Calculated properties

| crystal | space group | system | theory | remark | principal component of A(¹⁴N) with the smallest absolute value [MHz] | ¹⁴N principal hyperfine coupling constant (middle by magnitude) [MHz] | A(¹⁴N) principal value (largest in magnitude) [MHz] | part of the ¹⁴N hyperfine constant a_iso due to core-electron spin polarization [MHz] |
|---|---|---|---|---|---|---|---|---|
| beta-Si3N4 | P63/m | Mg on Si's site next to Si on N's site, charge 0, spin 1/2, on the N site with 3 Si at a mean 1.73 Å, about Cs symmetry, nucleus: N with 3 Si at 1.75 to 1.87 Å and 1 Mg at 2.18 Å, 3.17 Å from the atom with the most spin | HSE06 | - | 5.60 | 5.66 | 7.35 | -0.33 |
| wurtzite AlN | P63mc | Si on Al's site next to a vacancy of N, charge -3, spin 1/2, about Cs symmetry, nucleus: N with 4 Al at 1.88 to 1.93 Å, 3.8 Å from the atom with the most spin, mean of 2 alike | HSE06 | - | 9.51 | 9.58 | 14.2 | -1.33 |
| BN | F-43m | Si on B's site next to a vacancy of B, charge -1, spin 1/2, about Cs symmetry, nucleus: N with 3 B at 1.52 Å, with the most spin | HSE06 | - | 17.8 | 17.8 | 132 | -37.7 |
| gallium(III) nitride | - | S_{N}-V_{Ga}, charge 0, spin 1, about C1 symmetry, nucleus: N with 3 Ga at 1.93 to 1.94 Å, with the most spin, mean of 2 alike | HSE06 | - | -0.64 | -0.82 | 57.6 | -19.9 |
| Si2N2O | Cmc21 | B on Si's site next to P on Si's site, charge -1, spin 1/2, about C1 symmetry, nucleus: N with 1 B at 1.59 Å, 1 P at 1.68 Å and 1 Si at 1.74 Å, 1.68 Å from the atom with the most spin | HSE06 | this charge is never the stable one | 75.9 | 76.7 | 93.5 | -3.78 |